Computed values

| Crystal | Symmetry | Case | Functional | Remark | Result |
|---|---|---|---|---|---|
| Ta4N5 | I4/m | O at a vacancy trap on the Ta sublattice, V_Ta-trapped O, 3 Ta/1 N coordination, host N relaxed away from lattice sites, V_Ta formation counted, O delivered by H2O with H2 evolved, pure Ta reference | RPBE on rescaled r2SCAN geometries | not checked against measurements | solution energy E_sol excluding zero-point energy 4.58 eV; ZPE-corrected solution energy (ZPE from r2SCAN) 4.37 eV |
| Si(100)-(2×1) slab with one OH at the same end of every dimer in a row and one H at the opposite end | - | C atom (in a molecule with no bond to the surface; bonded to 2 O and C) of intact adsorbed EtCOOH, θ = 0.85 nm⁻² | PBEsol ΔSCF on r2SCAN+rVV10 geometries | not checked against measurements; the surface is metastable, as it has a lower form; at best metastable, as a reacted form is lower; less sure, as electrons probably drifted into a level that the hole pulls down | ΔBE C 1s (ref. C bonded to 2 O and C in gas-phase EtCOOH) -1.53 eV |